DFT results

crystal, symmetry, system, functional, remark, result
KMnS2, C2/c, -, revPBE, doubtful: the gap is so narrow that the bands may be inverted, hole effective mass m_h* harmonically averaged over directions 1.524 m_0
Zn8Cd2TeS5Se4, "Pm, #6", -, PBE, doubtful: it includes the strain energy of another functional's geometry, ΔE_f -0.66 eV/atom
LiGaSe2 (LGSe), "R3m, #160", -, LDA, doubtful: it includes the strain energy of another functional's geometry, ΔE_f -0.76 eV/atom
hexagonal tungsten mononitride, "P-6m2, #187", "neutral interstitial B, in the tungsten-rich limit, using a cell of 36 atoms", r²SCAN, doubtful: it includes the strain energy of another functional's geometry, defect formation energy 3.15 eV